Calculated properties

| Compound | Case | Functional | Remark | Energy barrier measured from the isolated adsorbed reactants [eV] |
|---|---|---|---|---|
| the reaction acac* + HCOOH* → Hacac* + HCOO* on Ir(211) | Hacac: acetylacetone (enol), acac: acetylacetonate | rev-vdW-DF2 | this method missed its lab check; the saddle is mainly another motion than the bond's breaking | 0.37 |
| reaction of adsorbed HI with adsorbed O to give adsorbed OH and adsorbed I on the Si-terminated (10-12) surface of NbSi2 | - | RPBE//rev-vdW-DF2 | the surface itself rearranges | 0.08 |